{"formula": "clean copper (111) surface", "case": "reaction HCOOH → CHO2* + H* (by C-H scission), 0.88 nm² periodic slab model", "xc": "rev-vdW-DF2//r2SCAN+rVV10", "remark": "r2SCAN+rVV10 missed its lab check on barriers", "activation barrier (from the adsorbed state) [eV]": 1.20, "transition-state energy (relative to the separated reactants) [eV]": 0.80}
{"formula": "pristine wurtzite ZnO(101̄0)", "case": "etch step COF2(g) → COF (on 1 O and 1 Zn) + F (on 2 Zn) (COF2 breaking its C-F bond), lateral cell size: 1.34 nm²", "xc": "RPBE//r2SCAN+rVV10", "remark": "not checked against measurements; the path starts from an adduct; the saddle covers only a later part of the step", "activation barrier (from the adsorbed state) [eV]": 0.21, "transition-state energy (relative to the separated reactants) [eV]": -0.25}
{"formula": "β-Si3N4(0001) with 6.0 NH2 and 6.0 NH per nm²", "case": "etch step (*N)2(*NH)Si(NH2) + HF(g) → (*N)2(*NH)SiF + NH3(g) (HF replacing NH2), 1.50 nm² cell", "xc": "ωB97M-V//r2SCAN+rVV10", "remark": "r2SCAN+rVV10 missed its lab check on barriers", "activation barrier (from the adsorbed state) [eV]": 0.92, "transition-state energy (relative to the separated reactants) [eV]": 0.24, "reverse barrier (from the adsorbed products) [eV]": 1.53}
{"formula": "amorphous TiO₂ with 4.1 OH per 100 Å² of surface", "case": "reaction OH* + EtOH → OEt* + H2O (EtOH = ethanol), 1.46 nm² periodic slab model", "xc": "ωB97M-V//r2SCAN+rVV10", "remark": "r2SCAN+rVV10 missed its lab check on barriers; a lower path may exist; one patch of a glass that a learned potential made; the saddle may be that of another motion", "activation barrier (from the adsorbed state) [eV]": 0.70, "transition-state energy (relative to the separated reactants) [eV]": -0.50}
{"formula": "ScF3(100) at its fivefold site", "case": "ligand transfer F* + Si(CH3)4 → CH3* + SiF(CH3)3, which hands CH3 to a top Sc atom (originally bonded to 5 F), 1.62 nm² cell", "xc": "r2SCAN+rVV10", "remark": "this method missed its lab check on barriers", "activation barrier (from the adsorbed state) [eV]": 1.82, "transition-state energy (relative to the separated reactants) [eV]": 0.97, "reverse barrier (from the adsorbed products) [eV]": 0.88}
{"formula": "amorphous Ta₂O₅ with 4.7 OH per 100 Å² of surface", "case": "reaction O-H* + HfCpCl3 → O-HfCl3* + CpH (HfCpCl3 = trichloro(cyclopentadienyl)hafnium), 1.27 nm² periodic slab model", "xc": "r2SCAN+rVV10", "remark": "this method missed its lab check on barriers; includes a surface proton's move; one patch of a glass that a learned potential made; other bonds change too; the slab has a lower form", "activation barrier (from the adsorbed state) [eV]": 1.36}
{"formula": "TiN(111) surface with 1 ML of F at the lattice positions of the next N layer", "case": "reaction F* + BuSH → SBu* + HF (BuSH = butanethiol), 0.93 nm² periodic slab model", "xc": "rev-vdW-DF2//r2SCAN+rVV10", "remark": "r2SCAN+rVV10 missed its lab check on barriers", "activation barrier (from the adsorbed state) [eV]": 1.61, "transition-state energy (relative to the separated reactants) [eV]": 1.23}
{"formula": "silicon (amorphous, hydrogenated, 10 at.% H, cell formula H₁₂Si₁₀₈)", "case": "reaction Si-Si + HF → Si-F + H-Si of one molecule with one Si-Si bond, on average for 2 bonds taken as representative", "xc": "r2SCAN+rVV10", "remark": "barely checked against measurements; a learned potential made the glass; probably about 0.2 eV too low, to judge by coupled cluster on molecules; many such bonds gave no path", "activation barrier (from the molecule's lowest state beside the bond) [eV]": 0.68}
{"formula": "OH-terminated α-cristobalite SiO₂(101), 4.9 single SiOH/nm²", "case": "reaction O-SiH2(NHtBu)* → O-SiH2(NH2)* + Me2C=CH2 (alkene elimination; following O-H* + SiH2(NHtBu)2 → O-SiH2(NHtBu)* + tBuNH2; the grafted Si is bonded to one O of the surface), 1.63 nm² simulation cell", "xc": "rev-vdW-DF2//r2SCAN+rVV10", "remark": "not checked against measurements", "activation barrier [eV]": 1.73, "reverse barrier (from the adsorbed products) [eV]": 1.14}
{"formula": "2×1-reconstructed Si(001) with rebonded SB steps and no spectator adsorbates", "case": "reaction Br* + H* → HBr(g) (recombinative desorption) at two neighbouring rebonded atoms at a step's foot (Si-Br and Si-H), 4.73 nm² simulation cell", "xc": "r2SCAN+rVV10", "remark": "this method missed its lab check on barriers; a structure isn't fully relaxed; no saddle was found; other bonds change too; the steps were kept buckled, though a level form with spins is lower in some methods", "activation barrier [eV]": 3.20}
{"formula": "amorphous HfO₂ with 6.7 OH per 100 Å² of surface", "case": "reaction Hthd → thd* + H* (by O-H scission; Hthd = 2,2,6,6-tetramethyl-3,5-heptanedione (enol)), 2.39 nm² periodic slab model", "xc": "r2SCAN+rVV10", "remark": "this method missed its lab check on barriers; a lower path may exist; an unconfirmed saddle; one patch of a glass that a learned potential made; other bonds change too", "activation barrier (from the adsorbed state) [eV]": 0.00, "transition-state energy (relative to the separated reactants) [eV]": -1.70}
{"formula": "HfF₄(100) with a single extra HfF₄ formula unit", "case": "ligand transfer F* + SiCl2(CH3)2 → Cl* + SiFCl(CH3)2, which hands Cl to the added Hf atom (originally bonded to 6 F), in-plane supercell area: 1.52 nm2", "xc": "HSE06-D3(BJ)//r2SCAN+rVV10", "remark": "r2SCAN+rVV10 missed its lab check on barriers", "activation barrier (from the adsorbed state) [eV]": 0.74, "transition-state energy (relative to the separated reactants) [eV]": 0.01, "reverse barrier (from the adsorbed products) [eV]": 1.04, "overall barrier (largest rise from any state to a later one, desorption included) [eV]": 0.83}